Crystal	Symmetry	Case	Theory	Remark	Result
Pd (palladium)	Fm-3m, cubic	tensile loading in the [100] direction, uniaxial stress state	r2SCAN	a lower, probably false magnetic state was set aside; past the first instability in r2SCAN	distance between the Pd-Pd neighbours that the load stretches most (at 37.5% tensile strain) 3.245 Å; distance between the Pd-Pd neighbours that the load stretches most (at 40% tensile strain) 3.284 Å; distance between the Pd-Pd neighbours that the load stretches most (at 42.5% tensile strain) 3.324 Å; distance between the Pd-Pd neighbours that the load stretches most (at 45% tensile strain) 3.364 Å
PdSi (palladium monosilicide)	Pnma, orthorhombic	MnP structure with b < a < c, sheared on the (001) plane in the [010] direction, remaining stresses relaxed to zero	r2SCAN	the structure may change to another form before the highest stress	distance between the Pd-Pd neighbours that the load stretches most (at 11.4% shear strain) 3.162 Å; distance between the Pd-Pd neighbours that the load stretches most (at 12.2% shear strain) 3.210 Å; distance between the Pd-Pd neighbours that the load stretches most (at 14% shear strain) 3.289 Å